{"formula": "Ru-site Al in amorphous Ru₅₀Ti₅₀", "case": "averaged over sites", "xc": "r2SCAN", "remark": "this method missed its lab check; a learned potential made the glass; sites were chosen for an easy hop of the host's atom", "activation energy of the vacancy hop relative to that of Ru itself (difference in barriers minus vacancy binding) [eV]": -0.06}
{"formula": "Ru-site Rh in amorphous Ru₇₂B₂₈", "case": "averaged over sites", "xc": "RPBE on r2SCAN geometries", "remark": "the same calculation in r2SCAN missed its lab check; a learned potential made the glass; sites were chosen for an easy hop of the host's atom", "activation energy of the vacancy hop relative to that of Ru itself (difference in barriers minus vacancy binding) [eV]": -0.28}
{"formula": "Ge on Ru's site in amorphous Ru50Ta50", "case": "mean over sites", "xc": "r2SCAN", "remark": "this method missed its lab check; a learned potential made the glass; only 1 site gave a value; sites were chosen for an easy hop of the host's atom", "activation energy of the vacancy hop relative to that of Ru itself (difference in barriers minus vacancy binding) [eV]": -0.35}
{"formula": "Ru-site W in amorphous Ru₈₀P₂₀", "case": "averaged over sites", "xc": "r2SCAN", "remark": "this method missed its lab check; a learned potential made the glass; sites were chosen for an easy hop of the host's atom", "activation energy of the vacancy hop relative to that of Ru itself (difference in barriers minus vacancy binding) [eV]": -0.24}
{"formula": "Ru-site Zr in amorphous Ru₅₀Ta₅₀", "case": "averaged over sites", "xc": "RPBE on r2SCAN geometries", "remark": "the same calculation in r2SCAN missed its lab check; a learned potential made the glass; some hops differ from the host atom's; only 2 sites gave a value; sites were chosen for an easy hop of the host's atom", "activation energy of the vacancy hop relative to that of Ru itself (difference in barriers minus vacancy binding) [eV]": -0.88}
{"formula": "Ru-site In in amorphous Ru₅₀Ta₅₀", "case": "averaged over sites", "xc": "RPBE on r2SCAN geometries", "remark": "the same calculation in r2SCAN missed its lab check; a learned potential made the glass; only 1 site gave a value; sites were chosen for an easy hop of the host's atom", "activation energy of the vacancy hop relative to that of Ru itself (difference in barriers minus vacancy binding) [eV]": -0.77}
{"formula": "Ru-site W in amorphous Ru₇₂B₂₈", "case": "averaged over sites", "xc": "RPBE on r2SCAN geometries", "remark": "the same calculation in r2SCAN missed its lab check; a learned potential made the glass; other atoms move most in some hops; sites were chosen for an easy hop of the host's atom", "activation energy of the vacancy hop relative to that of Ru itself (difference in barriers minus vacancy binding) [eV]": -0.01}
{"formula": "Cu on Ru's site in amorphous Ru50Ta50", "case": "mean over sites", "xc": "PBEsol on r2SCAN geometries", "remark": "the same calculation in r2SCAN missed its lab check; a learned potential made the glass; only 2 sites gave a value; sites were chosen for an easy hop of the host's atom", "activation energy of the vacancy hop relative to that of Ru itself (difference in barriers minus vacancy binding) [eV]": 0.10}
{"formula": "Ru-site Na in amorphous Ru₅₀Ta₅₀", "case": "averaged over sites", "xc": "RPBE on r2SCAN geometries", "remark": "the same calculation in r2SCAN missed its lab check; a learned potential made the glass; only 1 site gave a value; sites were chosen for an easy hop of the host's atom", "activation energy of the vacancy hop relative to that of Ru itself (difference in barriers minus vacancy binding) [eV]": -1.21}
{"formula": "Ru-site Mo in amorphous Ru₅₀Ta₅₀", "case": "averaged over sites", "xc": "PBEsol on r2SCAN geometries", "remark": "the same calculation in r2SCAN missed its lab check; a learned potential made the glass; only 2 sites gave a value; sites were chosen for an easy hop of the host's atom", "activation energy of the vacancy hop relative to that of Ru itself (difference in barriers minus vacancy binding) [eV]": -0.20}
{"formula": "Ru-site Cu in amorphous Ru₈₀P₂₀", "case": "averaged over sites", "xc": "r2SCAN", "remark": "this method missed its lab check; a learned potential made the glass; sites were chosen for an easy hop of the host's atom", "activation energy of the vacancy hop relative to that of Ru itself (difference in barriers minus vacancy binding) [eV]": -0.56}
{"formula": "Ru-site Al in amorphous Ru₈₀P₂₀", "case": "averaged over sites", "xc": "RPBE on r2SCAN geometries", "remark": "the same calculation in r2SCAN missed its lab check; a learned potential made the glass; sites were chosen for an easy hop of the host's atom", "activation energy of the vacancy hop relative to that of Ru itself (difference in barriers minus vacancy binding) [eV]": -0.63}
{"formula": "Ru-site Mo in amorphous Ru₇₀Ta₃₀", "case": "averaged over sites", "xc": "PBEsol on r2SCAN geometries", "remark": "the same calculation in r2SCAN missed its lab check; a learned potential made the glass; some hops differ from the host atom's; sites were chosen for an easy hop of the host's atom", "activation energy of the vacancy hop relative to that of Ru itself (difference in barriers minus vacancy binding) [eV]": -0.34}
{"formula": "Ti on Ru's site in amorphous Ru70Ta30", "case": "mean over sites", "xc": "PBEsol on r2SCAN geometries", "remark": "the same calculation in r2SCAN missed its lab check; a learned potential made the glass; only 2 sites gave a value; sites were chosen for an easy hop of the host's atom", "activation energy of the vacancy hop relative to that of Ru itself (difference in barriers minus vacancy binding) [eV]": -0.64}
{"formula": "Ru-site W in amorphous Ru₅₀Zr₅₀", "case": "averaged over sites", "xc": "PBEsol on r2SCAN geometries", "remark": "the same calculation in r2SCAN missed its lab check; a learned potential made the glass; some hops differ from the host atom's; sites were chosen for an easy hop of the host's atom", "activation energy of the vacancy hop relative to that of Ru itself (difference in barriers minus vacancy binding) [eV]": 0.61}
{"formula": "Ru-site Cu in amorphous Ru₅₀Zr₅₀", "case": "averaged over sites", "xc": "RPBE on r2SCAN geometries", "remark": "the same calculation in r2SCAN missed its lab check; a learned potential made the glass; sites were chosen for an easy hop of the host's atom", "activation energy of the vacancy hop relative to that of Ru itself (difference in barriers minus vacancy binding) [eV]": 0.04}
{"formula": "Ir on Ru's site in amorphous Ru50Ta50", "case": "mean over sites", "xc": "PBEsol on r2SCAN geometries", "remark": "the same calculation in r2SCAN missed its lab check; a learned potential made the glass; only 2 sites gave a value; sites were chosen for an easy hop of the host's atom", "activation energy of the vacancy hop relative to that of Ru itself (difference in barriers minus vacancy binding) [eV]": 0.16}